Cd2HgS2Se (P3m1), +0.8% biaxial strain in the (0001) plane | PBE | energy relative to the unstrained cell: 0.755 meV/atom | mean in-plane stress, positive in tension: 0.661 GPa
hexagonal HfWN<sub>2</sub> (hafnium tungsten nitride) (P-6m2, hexagonal) | PBEsol | density of states within about 0.2 eV of the Fermi level: 0.303 states/eV per atom | mean Fermi velocity: 2.845 10⁵ m/s | shear modulus (Hill average): 168.5 GPa | Young's modulus (Hill average): 429.0 GPa | elastic constant C11: 580.7 GPa | elastic constant C12: 204.4 GPa
rhombohedral HfZr<sub>4</sub>Se<sub>10</sub> (hafnium zirconium selenide) (R-3m, rhombohedral) | PBEsol | volume: 21.1 Å³ per atom
trigonal SrGeTeS<sub>6</sub> (P-31c, trigonal) | PBE (remark: doubtful: the gap is so narrow that the bands may be inverted) | electron effective mass: 0.22 electron masses